Calculated properties

crystal, symmetry, system, method, remark, formation energy [eV]
Ca5SbP2, I4/mcm, "neutral Ca vacancy (3-fold site), 32-atom cell, from the pure elements", DFT-LDA, doubtful: it includes the strain energy of another functional's geometry, 2.20
Cs3Ag3P2, R-3m, "neutral H interstitial, 32-atom cell, from the pure elements", r2SCAN meta-GGA, doubtful, 1.21
Si6C5Ge, "Pm, #6", "neutral C vacancy (V_C) (site 3 of 5), 24-site supercell, all Δμ = 0 relative to the elemental phases", HSE06 hybrid DFT, doubtful: it includes the strain energy of another functional's geometry, 3.55
Ti4TaRu3Al2, "P4mm, #99", "neutral Ti vacancy (V_Ti) (site 4 of 4), 40-site supercell, all Δμ = 0 relative to the elemental phases", r2SCAN meta-GGA, -, 1.39
WMoSi2, P4mm, "neutral Mo vacancy, 32-atom cell, from the pure elements", PET-OMat-S (machine-learned potential), -, 3.82
BaMnRhP2, "I-4m2, #119", "neutral P vacancy (V_P), 25-site supercell, all Δμ = 0 relative to the elemental phases", GGA-PBEsol, -, 3.57
Fe2ZnGa, "P4/mmm, #123", "neutral Fe vacancy (V_Fe), 32-site supercell, all Δμ = 0 relative to the elemental phases", GGA-PBEsol, -, 0.82
YAuO2, "R-3m, #166", "neutral interstitial Y (Y_i), 28-site supercell, all Δμ = 0 relative to the elemental phases", HSE06 hybrid DFT, doubtful: it includes the strain energy of another functional's geometry, -0.84
Ca2Ni3CuGa4, P-4m2, "neutral Ni vacancy (4-fold site), 30-atom cell, from the pure elements", r²SCAN+rVV10, -, 0.62
Pt3NiAl5, P3m1, "neutral Al-on-Ni antisite, 36-atom cell, from the pure elements", GGA-PBEsol, doubtful, -1.66
MgRhNiIn, F-43m, "neutral In-on-Ni antisite, 32-atom cell, from the pure elements", HSE06 hybrid DFT, doubtful: it includes the strain energy of another functional's geometry, 1.65
IrBiSb, "P-1, #2", "neutral Bi antisite on the Sb site (Bi_Sb), 36-site supercell, all Δμ = 0 relative to the elemental phases", r2SCAN meta-GGA, -, 0.66
Hf2TiNbN4, "I-4m2, #119", "neutral Hf vacancy (V_Hf) (site 2 of 2), 32-site supercell, all Δμ = 0 relative to the elemental phases", r²SCAN+SOC, doubtful, 2.15
AuAg14Bi, "Amm2, #38", "neutral Bi antisite on the Ag site (Bi_Ag) (site 5 of 7), 32-site supercell, all Δμ = 0 relative to the elemental phases", r²SCAN+SOC, doubtful: it includes the strain energy of another functional's geometry, 0.53
HfPtGe, P31m, "neutral H interstitial, 27-atom cell, from the pure elements", r2SCAN meta-GGA, -, 0.53
Ga6AlN7, "Cm, #8", "neutral Ga antisite on the N site (Ga_N) (site 2 of 7), 28-site supercell, all Δμ = 0 relative to the elemental phases", GGA-PBEsol, -, 6.69
AgCu2, "Fd-3m, #227", "neutral Cu vacancy (V_Cu), 24-atom cell, Ag-rich growth conditions", PET-OMat-S (machine-learned potential), -, 0.83
La14InAl, "P4/mmm, #123", "neutral In antisite on the La site (In_La) (site 3 of 5), 32-site supercell, all Δμ = 0 relative to the elemental phases", SevenNet-l3i5 (machine-learned potential), -, -0.73
SrScCuSeTe2, "Cmcm, #63", "neutral Cu antisite on the Se site (Cu_Se), 36-site supercell, all Δμ = 0 relative to the elemental phases", GGA-PBEsol, doubtful, 3.81
Mg2MnIr5B2, "P4/mbm, #127", "neutral Ir antisite on the Mn site (Ir_Mn), 40-site supercell, all Δμ = 0 relative to the elemental phases", GGA-PBEsol, not the ground state, 1.36
Ga5As3Sb2, "Cm, #8", "neutral interstitial F (F_i), 30-site supercell, all Δμ = 0 relative to the elemental phases", SevenNet-0 (machine-learned potential), -, -2.07
Ba6PtAu2Zn, R3, "neutral Pt interstitial, 30-atom cell, from the pure elements", r²SCAN+SOC, doubtful: it includes the strain energy of another functional's geometry, -1.50
MgSc4ZnO8, "R3m, #160", "neutral O vacancy (V_O) (next to 3 Sc and 1 Zn), 28-site supercell, all Δμ = 0 relative to the elemental phases", GGA-PBEsol, -, 5.86
Cd2SnSiO6, R3, "neutral O vacancy (next to 1 Si), 40-atom cell, from the pure elements", r2SCAN meta-GGA, -, 4.22
NbMnRu2, "P4/mmm, #123", "neutral Nb antisite on the Mn site (Nb_Mn), 32-site supercell, all Δμ = 0 relative to the elemental phases", GGA-PBEsol, -, -0.35
NbPd5Zn, "P4/mmm, #123", "neutral Pd vacancy (V_Pd) (11-fold site), 28-site supercell, all Δμ = 0 relative to the elemental phases", r²SCAN-L, doubtful: it includes the strain energy of another functional's geometry, 1.66
Ca2TeO5, C2/c, "neutral Te-on-Ca antisite, 32-atom cell, from the pure elements", MACE-MPA-0 (machine-learned potential), -, 5.80
Sr2HfAlO6, "Fm-3m, #225", "neutral Al vacancy (V_Al), 40-site supercell, all Δμ = 0 relative to the elemental phases", vdW-DF, doubtful: it includes the strain energy of another functional's geometry, 13.18
AgZn7Ga4, "P-3m1, #164", "neutral Ga vacancy (V_Ga) (site 2 of 2), 48-site supercell, all Δμ = 0 relative to the elemental phases", PET-MAD-S 1.6 (machine-learned potential), doubtful: it relaxed to a cell whose proportions differ from the given one's by over 8%, 0.17
BaMg11Zn, "C2/m, #12", "neutral interstitial Mg (Mg_i), 52-site supercell, all Δμ = 0 relative to the elemental phases", r²SCAN+SOC, doubtful: it includes the strain energy of another functional's geometry, 1.15
YNi11Si, "C2/m, #12", "neutral interstitial N (N_i), 26-site supercell, all Δμ = 0 relative to the elemental phases", r2SCAN meta-GGA, doubtful, -0.11
Hf2PdAg3, "P4mm, #99", "neutral Ag antisite on the Hf site (Ag_Hf) (next to 9 Ag and 1 Pd), 24-site supercell, all Δμ = 0 relative to the elemental phases", HSE06 hybrid DFT, doubtful: it includes the strain energy of another functional's geometry, 0.45